According to r2SCAN meta-GGA, the (301) surface of Ba11Sr4LuO16 (I4/mmm) has a surface energy of 0.53 J/m2.
According to r2SCAN meta-GGA, the (021) facet of Ag5Au2Al (No. 55) has a work function of 4.42 eV.
At the HSE06 hybrid DFT level, AlOI (Pca21) shows a calculated band gap of 2.80 eV.
According to G₀W₀@r2SCAN (with r2SCAN's spin-orbit coupling added), Cd4TeSeS2 (No. 121) has a calculated least direct gap by G0W0 with spin-orbit coupling of 1.68 eV and a calculated excess of the least direct gap over the band gap by G0W0 with spin-orbit coupling of 0.00 eV.
According to vdW-DF3-opt2, Ta2NbTe6 (No. 12) has an energy of formation of -0.40 eV/atom.
According to HSE06 hybrid DFT, CdZn4Se4S (No. 82) has a calculated band gap of 2.38 eV.
According to r2SCAN meta-GGA, a neutral S vacancy defect (Vac_S) in ScIn3S6 (No. 146) (at the S-rich extreme) has a defect formation energy of 2.47 eV.
At the r2SCAN+rVV10 level, Dy4Se3 (No. 166) (remark: 4f moments left out) shows a net moment of 0.00 μB/atom.